Computed values

| Formula | Symmetry | Case | Method | Computed VBM–CBM gap [eV] |
|---|---|---|---|---|
| Zn2Cd3Se2Te3 | Imm2 | at 2 GPa | B3PW91 | 1.87 |
| Ga3AlSeS5 | Cm | - | HSE | 1.99 |